DFT results

Compound	Symmetry	System	Theory	Remark	Result
SrCu3	R-3m	(11-20) surface, 4.2 Å film	r2SCAN	-	density of states within about 0.2 eV of the Fermi energy 0.397 states/eV per atom
VRh2Pt	Ama2	(100)-oriented surface, 6.5 Å thick layer	PBEsol	-	surface formation energy 2.5 J/m^2
Rb2CuTaSe4	P-1	cadmium replacing copper, substitution level 1/4	HSE06	doubtful: the cell isn't fully relaxed	calculated widest DOS gap near the Fermi level E_F 2.037 eV; calculated energy separation between the highest filled and lowest empty states 0.691 eV; net magnetic moment of the simulation cell (spin only) 1 μ_B; largest local spin magnetic moment μ_spin 0.439 μ_B
ZrIrCuAl	F-43m	-	r2SCAN	-	lattice constant a 6.287 angstrom; crystallographic density D_x 9.994 g cm⁻³; nearest-neighbor distance averaged over all atoms 2.723 angstrom; mean Al–neighbor distance (8 nearest neighbors) 2.723 angstrom
Zr5Si3	P-31m	germanium replacing silicon, substitution level 1/18	r2SCAN	-	ΔE_sub 0.0 eV
PdSnSe4	C2/m	2D form, 4 ML	rVV10	-	energy of cleavage 0.5 J/m^2
Ca2MgPAs	Cmc21	-	PBEsol	without LO-TO splitting	top zone-centre optical mode 351 cm⁻¹
Li4Nb4SO7	Cm	-	r2SCAN	-	atomic volume 10 Å³/atom
MnNiGe	Pnma	(001) surface, 14.0 Å film	HSE06	-	density of states within about 0.2 eV of the Fermi energy 0.326 states/eV per atom; near-E_F spin polarization -20.53 %; largest local spin magnetic moment μ_spin 4.133 μ_B
La2Sc2Ge2N	I4/mmm	-	r2SCAN	-	calculated energy band gap 0.0 eV
C3NH5Br	-	iodine replacing bromine in a sheet, substitution level 1/4	HSE06	doubtful	electron affinity 2.6 eV
CoSeS	P213	tellurium replacing sulfur, substitution level 1/8	r2SCAN	-	density of states within about 0.4 eV of the Fermi energy 0.737 states/eV per atom
K2Fe2AlGaH12	C2	-	SevenNet-l3i5+D3(BJ) (machine-learned potential)	doubtful: it relaxed to a cell whose proportions differ from the given one's by over 8%	E_form -0.2 eV per atom
Ba2YS3	-	(010) surface slab, thickness ≈ 13 Å, indices referred to the ordered cell, Te substituted for the outermost S	PBEsol	-	nearest-neighbor distance averaged over all atoms 2.845 angstrom; thickness t measured between outermost atomic centres 11.77 angstrom; minimum distance d_min from a substitution site to any atom in the rest of the slab 2.875 angstrom
Ga4NAs2Sb	Fmm2	-	HSEsol	-	calculated energy band gap 1.0 eV
Ca2LaIn9	P4/mmm	cadmium replacing indium (site 4 of 4), substitution level 1/18	PBEsol	-	density of states within about 0.4 eV of the Fermi energy 0.487 states/eV per atom
Hf2TaS4Se2	P3m1	iron replacing tantalum, substitution level 1/4	rVV10	-	ΔE_sub 1.6 eV
ScCu2O4	C2/c	zirconium replacing scandium, substitution level 1/4	r2SCAN+D3(BJ)-ATM	doubtful: the cells may differ in a second way, such as a distortion that only some of them made, so their differences needn't come from the stated change	density of states within about 0.4 eV of the Fermi energy 0.235 states/eV per atom
BaSrAl4Ge4	Cmmm	-	SOGGA11	-	density of states within about 0.4 eV of the Fermi energy 0.229 states/eV per atom; formation energy referenced to the I4/mmm phases of BaAl2Ge2 and SrAl2Ge2 0.276 meV/atom
PbS2	Pa-3	(110)-oriented surface, 9.7 Å thick layer	HSE06	-	calculated lowest direct band-gap energy E_dir 2.065 eV
Hf4ZnN2	P21/m	neutral hafnium vacancy (3-fold site), calculated in a cell of 28 atoms	r2SCAN	-	mean outward NN displacement Δr around the defect 0.099 angstrom; displacement d_max of the most displaced host atom 0.327 angstrom
Zr3S2Se4	C2/m	2D form, layer number N = 1	HSE06+D3(BJ)	-	calculated lowest direct band-gap energy E_dir 1.499 eV; direction-averaged hole mass m_h (harmonic mean) 0.209 m_0
AgInSeTe	Cc	(010) surface, 4.4 Å film	WC	-	calculated lowest direct band-gap energy E_dir 1.829 eV
HfZrO	P3m1	(11-20)-oriented surface, 4.8 Å thick layer	r2SCAN	-	nearest-neighbor distance averaged over all atoms 2.115 angstrom; geometric slab thickness excluding atomic radii 3.112 angstrom; shortest interatomic distance 2.032 angstrom
Ca6Cu2N4SO	I4/mmm	-	PBEsol	-	E_form -1.1 eV per atom
MgLu2TiO6	R-3	(11-20)-oriented surface, 8.1 Å thick layer	PBEsol	-	surface formation energy 1.1 J/m^2
Li2PbMnCl6	R-3	-	HISS	-	shear sound speed (polycrystalline) 1.977 km/s; elastic Debye temperature θ_D 227.7 K
RuIr2Co	P4/mmm	(110)-oriented surface, 3.8 Å thick layer	HSE06	doubtful: the cells may be in different spin or electronic states, so their differences needn't come from the stated change	magnetic moment per atom 1.1 μB per atom
PdCd	P4/mmm	(110)-oriented surface, 6.4 Å thick layer	PBEsol	-	density of states within about 0.2 eV of the Fermi energy 0.390 states/eV per atom
ordered Hf0.75Zr0.25S2	R-3m	2D form, layer number N = 1	rMGGAC	-	ionization energy 7.0 eV
KLi2SbSe4	I-42m	Br substituting for Se, 1 in 16	HSE06	-	calculated energy separation between the highest filled and lowest empty states 0.768 eV; net magnetic moment of the simulation cell (spin only) 1 μ_B; largest local spin magnetic moment μ_spin 0.277 μ_B
UFeSi	Pnma	cobalt replacing iron, substitution level 1/8	PBEsol	-	lattice constant a 7.193 angstrom; b 3.877 angstrom; length of lattice vector c 6.362 angstrom; mean distance between the dopant and its 4 nearest neighbours 2.328 angstrom; ΔV/V (per-atom volumes) 0.142 %